Simulation summary

Within rev-vdW-DF2, AlH3(NMe3) adsorbed on Ru(0001), with a quarter layer of O in hcp hollows (2×2) (coverage 0.99 per nm², intact) (remark: at best metastable, as a reacted form is lower in r2SCAN+rVV10) is found to have a shortest bond from adsorbate H to surface Ru of 1.69 angstrom. atomic H adsorbed on Al-terminated RuAl(100) precovered with 9.3 Al per nm² (lateral cell area: 1.07 nm²) was studied in rev-vdW-DF2, where its shortest H–Ru bond length between adsorbate and surface equals 1.68 angstrom.